Crystal, Space group, Case, Functional, Remark, net p-electron spin within the atom's projector augmented-wave sphere [electrons]
HfO2, Pca21, "F on O's site next to a vacancy of O, charge 0, spin 1/2, on the O site with 3 Hf at a mean 2.10 Å and the O site with 4 Hf at a mean 2.18 Å, about C1 symmetry, nucleus: O with 3 Hf at 2.03 to 2.12 Å, 4.37 Å from the atom with the most spin", HSE06, the electron may be partly the host's own, 0.007